Computed values

compound  case  method  remark  BE(O 1s) relative to E_vac of the surface prior to adsorption (single-line experimental calibration) [eV]  O 1s binding energy shift relative to the substrate peak [eV]
chlorinated monoclinic HfO2(-111), with 2.3 terminal Cl and 6.9 bridging Cl per nm²  O atom (bonded to C, and to Hf of the surface) of intact adsorbed HCOOH, adsorbate coverage of 0.76 per nm²  HSE06 ΔSCF on r2SCAN+rVV10 geometries  its lab check passed, but had no case like this  538.96  1.91